Calculated properties

1. TaIrRhAl (I$\bar{4}$m2, No. 119): PBEsol+DMFT largest lasting moment of a d shell in the paramagnet 0.035 μB, largest instantaneous moment of a d shell 1.200 μB, mass enhancement of the quasiparticles 1.028